First-principles data

Compound & Space group & Method & ΔE$_{mix}$ vs. R3m Al$_{2}$NP and R3m Ga$_{2}$NP [meV per atom] \\
\hline
Al$_{4}$Ga$_{2}$N$_{3}$P$_{3}$ & Cm & BEEF-vdW & -2.594 \\